Computed values

wurtzite-type AlN with magnesium substituted on 25% and vanadium on 12.5% of the cation sites, zero stress, one Al30Mg12V6N48 SQS supercell, best unconstrained minimum-energy path found for switching 48 f.u.; DFT (LDA) (remark: not checked against measurements); ferroelectric switching barrier: 68.1 meV per formula unit
polar orthorhombic (Pca21) HfO2 with Y on 6.25% of the cation sites and compensating vacancies on 1.56% of the O sites, (111) film at +2% biaxial strain, one quasi-random Hf30Y2O63 cell, uniform polarization reversal through the tetragonal structure; DFT (LDA) (remark: not checked against measurements; the tetragonal structure is distorted); ferroelectric switching barrier: 43.3 meV per formula unit; E_reversed − E_initial (dopants fixed in place): 12.7 meV per formula unit; spontaneous polarisation along c, taken as half the switched charge: 46.9 μC/cm2
polar Pca2₁ ZrO2 with cation-site Sc and anion-site H fractions of 3.12% and 1.56% respectively, zero stress, one Zr31ScO63H SQS supercell, best unconstrained minimum-energy path found for switching 32 f.u.; DFT (LDA) (remark: not checked against measurements; its saddle is one of uniform reversal); ferroelectric switching barrier: 36.3 meV per formula unit
Er-substituted polar orthorhombic ZrO2 with Er on 6.25% of cation sites and 1.56% of the O sites vacant to compensate it, (001) film, biaxial strain ε = 0%, one Zr30Er2O63 quasirandom cell, lowest-lying unconstrained +P to −P path found, 32 f.u.; r2SCAN+rVV10 (remark: not checked against measurements); ferroelectric switching barrier: 27.8 meV per formula unit
wurtzite-type AlN with beryllium substituted on 16.7% and silicon on 16.7% of the cation sites, zero stress, one Al32Be8Si8N48 SQS supercell, coherent switching path through the planar layered-hexagonal structure; HSE06 on r2SCAN+rVV10 geometries (remark: not checked against measurements); ferroelectric switching barrier: 302.7 meV per formula unit
orthorhombic Pca2₁ Hf0.5Zr0.5O2, biaxially strained (-3%) (011) film, single Hf16Zr16O64 SQS, coherent polarization reversal by exchange of the polar and nonpolar spacer layers; DFT-PBEsol (remark: not checked against measurements); ferroelectric switching barrier: 39.9 meV per formula unit; spontaneous polarisation along c, taken as half the switched charge: 59.1 μC/cm2
wurtzite AlN with Y on 8.33% of the cation sites, with the dopants filling adjacent basal planes in turn, stress-free, Al44Y4N48 cell, uniform polarization reversal through the layered hexagonal structure; DFT-PBEsol (remark: not checked against measurements); ferroelectric switching barrier: 186.7 meV per formula unit; E_reversed − E_initial (dopants fixed in place): 0.0 meV per formula unit
Be-substituted polar orthorhombic Hf0.5Zr0.5O2 with Be on 3.12% of cation sites and 1.56% of the O sites vacant to compensate it, (001) film, biaxial strain ε = 0%, one Zr16Hf15BeO63 quasirandom cell, lowest-lying unconstrained +P to −P path found, 32 f.u.; r2SCAN+rVV10 (remark: not checked against measurements); ferroelectric switching barrier: 29.1 meV per formula unit
polar orthorhombic (Pca21) ZrO2 with uncompensated vacancies on 3.12% of the O sites, (111) film at -2% biaxial strain, Zr32O62 cell, uniform polarization reversal with the polar and spacer layers swapping roles; HSE06 on r2SCAN+rVV10 geometries (remark: not checked against measurements); ferroelectric switching barrier: 29.9 meV per formula unit
Ba-substituted polar orthorhombic Hf0.5Zr0.5O2 with Ba on 3.12% of cation sites and 1.56% of the O sites vacant to compensate it, (001) film, 0% biaxial strain, Zr16Hf15BaO63 SQS cell, homogeneous polarization switching via the tetragonal phase; HSE06 on r2SCAN+rVV10 geometries (remark: not checked against measurements; the tetragonal structure is no minimum here, so the path may pass by others); ferroelectric switching barrier: 61.5 meV per formula unit
wurtzite GaN with Zn on 8.33% of the cation sites and Zr on 8.33% of the cation sites, (0001) film at -2% biaxial strain, one quasi-random Ga40Zn4Zr4N48 cell, lowest unconstrained path found for polarization reversal in 48 formula units; DFT (LDA) (remark: not checked against measurements); ferroelectric switching barrier: 115.9 meV per formula unit
polar orthorhombic (Pca21) ZrO2 with N on 3.12% of the anion sites and F on 3.12% of the anion sites, stress-free, Zr32O60N2F2 cell, lowest unconstrained path found for polarization reversal in 32 formula units; HSE06 on r2SCAN+rVV10 geometries (remark: not checked against measurements; its saddle is one of uniform reversal); ferroelectric switching barrier: 43.7 meV per formula unit